Calculated properties

With HSE06 + Boltzmann transport with a constant mean free path, we obtain for scandium phosphide (Sc3P2) (space group Pnma) (structure optimized with r2SCAN, axes chosen so that c > a > b) (remark: not checked against measurements) a transverse orbital magnetoresistance ratio averaged over three axes for field times mean free path of 100 T nm of 1.1 %, a transverse orbital magnetoresistance ratio averaged over three axes for field times mean free path of 1000 T nm of 43 %, an orbital magnetoresistance with field parallel to current (average of three axes, B times mean free path = 100 T nm) of 0.46 % and an orbital magnetoresistance with field parallel to current (average of three axes, B times mean free path = 1000 T nm) of 15 %.